First-principles data

G0W0@ωB97X-D3(BJ)//ωB97X-D3(BJ) gives gaseous Bi(SH)2 (name: bis(sulfanyl)bismuth) (remark: not checked against measurements) an EB of occupied level 13 (numbered from the HOMO, degenerate levels grouped) of 22.8 eV.